Computed values

| Compound | Symmetry | Case | Theory | Distance from the Cd atom to its nearest neighbour, Ge (charge -1) [Å] | Displacement of the Cd atom from the lattice site (charge -1) [Å] | Distance from the Cd atom to its nearest neighbour, Ge (charge -2) [Å] | Displacement of the Cd atom from the lattice site (charge -2) [Å] |
|---|---|---|---|---|---|---|---|
| diamond-cubic germanium | Fd-3m | substitutional Cd atom | r²SCAN | 2.49 | 0.02 | 2.48 | 0.03 |